Computed values

Compound	Space group	Case	Functional	Remark	Result
amorphous HfO$_{2}$/amorphous InGaZn$_{4}$O$_{7}$ heterostructure	-	O atom (bonded to 1 Ga at 1.85 Å and 3 Zn at 2.06 to 2.18 Å; 4.9 Å from the defect's centre; 5.9 Å into the amorphous InGaZn4O7 from the other interface) at an O vacancy (charge +2; 5.5 Å into the amorphous InGaZn4O7 from the interface) in a stack	HSE06 ΔSCF	atoms' shifts narrowly missed their lab check; one small model of the interface; includes a wider rearrangement of the stack	O 1s XPS peak shift toward higher binding energy from the average position inside the amorphous InGaZn$_{4}$O$_{7}$ before the defect is introduced 0.58 eV
single Fe adatom on clean Ge(100)-p(2×2) with buckled dimers	-	including reactions with the surface	DFT (PBEsol)	the same calculation in r2SCAN+rVV10 missed its lab check; may include a change of the surface itself; an atom lies within the surface; it reacts with the surface, and a lower structure may well be missing	adatom adsorption energy vs. free atom, sign chosen so that positive means bound 5.27 eV
decomposition of HCOOH* to COOH* + H* on the (321) surface of molybdenum precovered with ethylbenzene at 1.2 molecules per square nanometer	-	1.67 nm² cell, PhEt: ethylbenzene	harmonic transition-state theory on r2SCAN+rVV10//rev-vdW-DF2	the same calculation in rev-vdW-DF2 missed its lab check on clean surfaces' barriers	log10(k$_{1}$/s⁻¹), forward step, T = 200 °C 9.8; log10(k$_{1}$/s⁻¹), forward step, T = 300 °C 10.3; log10(k$_{1}$/s⁻¹), forward step, T = 400 °C 10.7; log10 of the site-normalized backward rate constant in s⁻¹ at unit coverages, 300 °C 3.2
initially bare α-MoO3(010), after replacing 0.8 O per nm² by S	-	reaction O(surface) + H2S(g) → S(surface) + H2O(g), 1.29 nm² surface cell	rev-vdW-DF2//r2SCAN+rVV10	not checked against measurements; the slab may be too thin	mean energy of reaction for building up this coverage from zero -0.14 eV
the gas-phase dissociative ionization e⁻ + Ti(SiH3)(NMe2)3 → Ti(SiH3)(NMe2)2 + NMe2⁺ (rearranged) + 2 e⁻	-	-	r2SCAN-D4//ωB97X-D3(BJ)	not checked against measurements	thermochemical threshold E$_{th}$(0 K) 9.56 eV
wurtzite gallium mononitride	-	gallium-site manganese paired with nitrogen-site phosphorus, charge +2, spin 1, about C3v symmetry, nucleus: Ga with 4 N at 1.92 to 2.04 Å, 3.25 Å from the atom with the most spin, mean of 6 alike	r2SCAN on HSE06 geometries	the isotropic part lacks core polarization; in a test radical the isotropic part was over 25% off the all-electron value	⁶⁹Ga isotropic hyperfine coupling 25.1 MHz; b(⁶⁹Ga) (axial hf term, A∥ = a + 2b) 1.25 MHz
h-boron nitride	P6$_{3}$/mmc, no. 194	nitrogen-site oxygen paired with boron-site silicon, at the measured lattice, charge -1, spin 1/2, about C1 symmetry, nucleus: B with 3 N at 1.43 to 1.47 Å, 2.87 Å from the atom with the most spin	HSE06 hybrid DFT	this charge is never the stable one; in a test radical the isotropic part was over 25% off the all-electron value	smallest-magnitude ¹¹B A-tensor principal component 6.43 MHz; boron-11 HFC principal value (second largest in magnitude) 6.86 MHz; largest-magnitude principal value of the ¹¹B hyperfine tensor 8.96 MHz; core-polarization contribution to the ¹¹B isotropic hyperfine coupling constant -0.20 MHz
anatase titanium(IV) oxide	I4$_{1}$/amd, no. 141	titanium-site cobalt, charge -1, spin 2, about Cs symmetry, nucleus: Co with 6 O at 1.88 to 2.09 Å, part of the defect and with the most spin	HSE06 hybrid DFT	transition-metal guests' couplings missed their lab check; the orbital term is left out, and may be large	isotropic hyperfine coupling constant of ⁵⁹Co -165 MHz; b(⁵⁹Co) (defined by A$_{∥}$ = a + 2b) 47.9 MHz
reaction Ir(EtCp)(cod)* → Ir(EtCp)* + cod* on Ir(211) precovered with 7.7 O per nm²	-	1.82 nm² cell, cod: 1,5-cyclooctadiene	rev-vdW-DF2	-	Ir–C distance in the transition state, breaking bond 2.81 Å; imaginary frequency of the transition state (magnitude, rigid slab) 55 cm⁻¹; q$_{Bader}$(ads) at the TS 1.44 e; ZPE correction to the forward barrier -0.04 eV
rhodium monosilicide (RhSi)	Pnma, no. 62	cobalt at an interstitial site	optB86b-vdW on r2SCAN geometries	not checked against measurements	E$_{sol}$(Co) vs. bulk Co 1.50 eV
decomposition of surface-bound CHNH$_{2}$ to surface-bound NH$_{2}$ and CH on silicon-terminated Mo$_{5}$Si$_{3}$(110)	-	-	harmonic transition-state theory on RPBE//rev-vdW-DF2	-	log10(k$_{1}$/s⁻¹), forward step, T = 200 °C 5.5; log10(k$_{1}$/s⁻¹), forward step, T = 300 °C 7.0; log10(k$_{1}$/s⁻¹), forward step, T = 400 °C 8.0; log10 of the site-normalized backward rate constant in s⁻¹ at unit coverages, 300 °C -2.7
F-43m GaSb host with germanium incorporated at 1.56% of the gallium lattice positions (2.7×10²⁰ cm⁻³)	-	periodically repeated neutral impurity, at the pure host's r2SCAN+rVV10 lattice constants, SOC not included	TASK on r2SCAN geometries	not checked against measurements	theoretical intrinsic band gap of the host material 0.906 eV
wurtzite AlN	P63mc	Li on Al's site next to Ti on Al's site, charge 0, spin 1/2, about Cs symmetry, nucleus: Ti with 4 N at 1.84 to 1.93 Å, part of the defect, 4.97 Å from the atom with the most spin	r2SCAN on HSE06 geometries	-	integrated spin magnetization in the atom's Voronoi volume 0.002 electrons
rutile tin(IV) oxide	P4$_{2}$/mnm, no. 136	tin-site gallium paired with tin-site niobium, charge +1, spin 1/2, about Cs symmetry, nucleus: Ga with 5 O at 1.91 to 2.17 Å, part of the defect, 2.17 Å from the atom with the most spin	r2SCAN on HSE06 geometries	the isotropic part lacks core polarization; in a test radical the isotropic part was over 25% off the all-electron value	⁶⁹Ga isotropic hyperfine coupling -39.6 MHz; b(⁶⁹Ga) (axial hf term, A∥ = a + 2b) 0.89 MHz
PtAl2	Fm-3m	Mn on Al's site	RPBE on r2SCAN geometries	not checked against measurements	Mn impurity formation energy, referenced to bulk Mn and bulk Al 1.14 eV
clean (110) surface of InAs	-	reaction H2O → OH* + H* (dissociative adsorption), 1.57 nm² surface cell	transition-state theory on rev-vdW-DF2//r2SCAN+rVV10	r2SCAN+rVV10 missed its lab check on barriers	log10 of the surface reaction rate constant in s⁻¹, starting from the adsorbed state, at 300 °C 1.3; log10 of the surface reaction rate constant in s⁻¹, starting from the adsorbed state, at 400 °C 3.0